compound & system & theory & remark & atoms-in-molecules (AIM) charge on N in the ground state [e] & Bader atomic charge q(N) in the core-hole final state, hole charge counted [e] \\
\hline
β-Si3N4(0001) surface with 6.0 NH2 and 6.0 NH groups per nm² & surface N atom (bonded to H and Si, and to Ti of the adsorbate; accepting an H bond from N, donating an H bond to N; level with the adsorbate-free surface's top heavy atom) beside the adsorbed product of the step N-Ti(NMe2)3* + NH3 → N-Ti(NH2)(NMe2)2* + HNMe2 (earlier: Ti(NMe2)4 binds at N-H and loses NMe2 as HNMe2), surface coverage 0.67 nm⁻² & r2SCAN on r2SCAN+rVV10 geometries & the product may have lower forms & -1.78 & -1.48 \\